First-principles data

crystal; system; method; remark; result
cyclo[CH2CH2CH2CH2CH2CH2]_ads → cyclo[CH2CH2CH2CH2CH2CH]_ads + H_ads at the ruthenium (10-15) surface; -; r²SCAN+rVV10//rev-vdW-DF2; the same calculation in rev-vdW-DF2 missed its lab check; "activation barrier from the adsorbed reactant 0.38 eV; energy of the transition state relative to the gas-phase reactant -0.68 eV"
adsorbed NO splitting into N* and O* on Si-terminated MnP-type RhSi(011) (cell axes ordered b < a < c); -; r²SCAN+rVV10//rev-vdW-DF2; the same calculation in rev-vdW-DF2 missed its lab check; activation barrier from the adsorbed reactant 0.39 eV
reaction Cu(dmap)2* → Cu(CH3N(CH3)CH2CH(CH2)O)(dmap)* + H* on Al-terminated θ-CuAl2(001); dmap: 1-dimethylamino-2-propoxide; RPBE//rev-vdW-DF2; -; "activation barrier from the adsorbed reactant 1.83 eV; energy of the transition state relative to the gas-phase reactant -0.86 eV"
MoO2(HCl)N* → MoO2N* + HCl* on the Mo/N-terminated β-Mo2N(001) surface; -; rev-vdW-DF2; "this method missed its lab check; only an estimate, as no saddle converged; further bonds break past the saddle"; activation barrier from the adsorbed reactant 0.03 eV
reaction Ni(CH2CHCH2)(Cp)* → Ni(CH2CHCH)(Cp)* + H* on Ni(111); -; rev-vdW-DF2; "this method missed its lab check; the barrier may be too low, as DFT didn't follow the whole path"; "activation barrier from the adsorbed reactant 0.55 eV; energy of the transition state relative to the gas-phase reactant -0.53 eV"
the reaction cyclo[C(CHC)CHCHCHCH]* → CHCHCHC(CH)CHC* on Rh(111) precovered with 3.0 I per nm²; 1.01 nm² cell; optB88-vdW//rev-vdW-DF2; the same calculation in rev-vdW-DF2 missed its lab check on clean surfaces' barriers; "activation barrier from the adsorbed reactant 1.39 eV; reverse activation barrier from the adsorbed product 0.44 eV; energy of the transition state less that on the clean surface, both relative to the gas 0.55 eV"
AlBr2* dissociation to AlBr* + Br* at the (111) surface of molybdenum; -; rev-vdW-DF2; this method missed its lab check; activation barrier from the adsorbed reactant 0.08 eV
elementary step CH3CH* → CH2CH* + H* at the Al/Ni-terminated (110) surface of NiAl; -; RPBE//rev-vdW-DF2; -; activation barrier from the adsorbed reactant 0.76 eV